Calculated properties

| formula | case | theory | remark | result |
|---|---|---|---|---|
| polar orthorhombic (Pca21) HfO2 with Ce on 37.5% of the cation sites | stress-free, one quasi-random Hf20Ce12O64 cell | HSE06 on r2SCAN+rVV10 geometries | not checked against measurements; the polar phase is strongly distorted | theoretical band gap (counting any defect levels) 3.71 eV |
| gallium- and scandium-doped Pca2_1 ZrO2 with the two dopants on 6.25% and 6.25% of the cation sites respectively and 3.12% of the O sites vacant for charge compensation | stress-free, one quasi-random Zr28Ga2Sc2O62 cell, uniform polarization reversal with the polar and spacer layers swapping roles | HSE06 on r2SCAN+rVV10 geometries | the polar phase is strongly distorted | theoretical band gap (at the transition state) 4.53 eV |